Simulation summary

r²SCAN, at 300 K with vibrations run on Mn2GeAs3 [Imm2, No. 44] finished: volume at 300 K with vibrations by r2SCAN = 23.42 Å³ per atom
DFT (r2SCAN) run on SrSbO2Br [Cmcm, No. 63], (010) face finished: ionization energy = 6.09 eV
DFT (r2SCAN) run on Re3C [R-3c, No. 167], (01-12) face finished: work function = 4.72 eV
AMSET in r²SCAN with spin-orbit coupling run on Rb4Au3Br [Im-3m, No. 229], temperature: 300, carriers: holes, doping: 19 finished: mobility of holes at 300 K by AMSET = 33 cm²/(V s), Seebeck coefficient with 10¹⁹ holes per cm³ at 300 K by AMSET = 150 μV/K, peak power factor with holes at 300 K by AMSET = 3.3 μW/(cm K²)
r²SCAN+U run on CaCuO2 [P4/mmm, No. 123] finished: lowest optical vibration at Γ = 120 cm⁻¹
DFT (r2SCAN) run on Mo2MnB2 [P4/mbm, No. 127], (221) face finished: surface energy = 3.27 J/m2
DFT (r2SCAN) run on RuPt2 [P63/mmc, No. 194] finished: shear modulus = 99 GPa, Young's modulus = 266 GPa
a fit to the RPA's screening (on r²SCAN's bands) run on Cu2CdSiSe2S2 [C2, No. 5] finished: inverse range of the screening = 1.26 Å⁻¹
HSE06 with independent particles run on LiPdF5 [C2/c, No. 15], wavelength: 193 finished: absorption coefficient at 193 nm on HSE06's bands = 73.28 per μm, electronic permittivity by independent particles on HSE06's bands = 3.17
r²SCAN+rVV10 run on SrPbNdCoTi2O9 [P3c1] finished: volume = 11.4 Å³/atom
DFT (r2SCAN) run on NaGaSi7 [C2/m, No. 12] finished: net magnetic moment = 0.00 μB/atom
DFT (r2SCAN) run on Ti2ON [R-3m] finished: bulk modulus = 252 GPa
Meep, on r²SCAN with the gap of HSE06 run on TiSnO3 [R3m, No. 160] finished: efficiency of a flat lens's zone at 633 nm = 67 %
r²SCAN+U run on ZrW3O8 [P3m1, No. 156] finished: volume = 11.7 Å³/atom
DFT (r2SCAN) run on NaCdAs [Pbca, No. 61], (102) face finished: surface energy = 0.45 J/m2
DFT (r2SCAN) run on antifluorite Li2Te finished: formation energy = -1.20 eV/atom; vs experiment: formation enthalpy -85 kcal/mol (298 K)